{"compound": "3R-copper indium oxide", "method": "DFT (r2SCAN)", "remark": "doubtful", "harmonic mean of the directional hole effective masses [m₀]": 3.233}
{"compound": "GaAlAsP", "space_group": "Pmm2", "system": "(010) plane strained biaxially by -1.2%", "method": "r2SCAN+rVV10", "harmonic mean of the directional hole effective masses [m₀]": 0.250, "elastic strain energy [meV atom⁻¹]": 3.494, "average in-plane normal stress (+ tensile, − compressive) [GPa]": -2.204}
{"compound": "ordered Cd0.25Zn0.75O", "space_group": "Pm", "method": "DFT-PBE", "harmonic mean of the directional hole effective masses [m₀]": 0.233}
{"compound": "GaInSSe", "space_group": "P3m1", "system": "(0001) plane strained biaxially by +1.5%", "method": "DFT (LDA)", "remark": "doubtful: the gap is so narrow that the bands may be inverted", "harmonic mean of the directional hole effective masses [m₀]": 0.109}
{"compound": "SnSi2O6", "space_group": "C222", "system": "(100) plane strained biaxially by +1.5%", "method": "PW91", "remark": "doubtful", "harmonic mean of the directional hole effective masses [m₀]": 2.007}
{"compound": "scandium indium gallium oxide (ScInGa2O6)", "space_group": "R3", "system": "R3-ordered, unlike-pair fraction 50%", "method": "RPBE", "remark": "doubtful", "harmonic mean of the directional hole effective masses [m₀]": 2.602}
{"compound": "Cu2InAlO4", "space_group": "P2/m", "method": "PBE+U", "remark": "doubtful", "harmonic mean of the directional hole effective masses [m₀]": 1.276}
{"compound": "ZrO2", "space_group": "Pbcn", "method": "GLLB-SC", "harmonic mean of the directional hole effective masses [m₀]": 2.627}
{"compound": "cesium rubidium oxide (CsRbO)", "space_group": "F-43m", "system": "(001) plane strained biaxially by -1%", "method": "DFT (r2SCAN)", "remark": "doubtful", "harmonic mean of the directional hole effective masses [m₀]": 2.543}
{"compound": "AlGa2PAs2", "space_group": "P3m1", "system": "(11-20) plane strained biaxially by +1.5%", "method": "DFT-PBEsol", "harmonic mean of the directional hole effective masses [m₀]": 0.126, "elastic strain energy [meV atom⁻¹]": 4.837, "average in-plane normal stress (+ tensile, − compressive) [GPa]": 2.325}
{"compound": "scandium tantalum oxide (Sc3TaO7)", "space_group": "C222_1", "method": "DFT-PBEsol", "remark": "doubtful", "harmonic mean of the directional hole effective masses [m₀]": 1.951}
{"compound": "magnesium cadmium tin oxide (MgCdSn2O6)", "space_group": "R3", "method": "DFT-PBE", "harmonic mean of the directional hole effective masses [m₀]": 2.356}
{"compound": "Tl3AsS3", "space_group": "R3m", "system": "1.5 GPa", "method": "DFT-PBE", "harmonic mean of the directional hole effective masses [m₀]": 0.434}
{"compound": "NaTa3O8", "space_group": "Pmmn", "method": "DFT-PBEsol", "remark": "doubtful", "harmonic mean of the directional hole effective masses [m₀]": 2.551}
{"compound": "ordered Hf0.25Zr0.75S2", "space_group": "Amm2", "method": "DFT-PBEsol", "remark": "doubtful", "harmonic mean of the directional hole effective masses [m₀]": 0.349}
{"compound": "titanium tungsten oxide (TiWO5)", "space_group": "I4mm", "method": "DFT-PBE", "remark": "doubtful", "harmonic mean of the directional hole effective masses [m₀]": 1.419}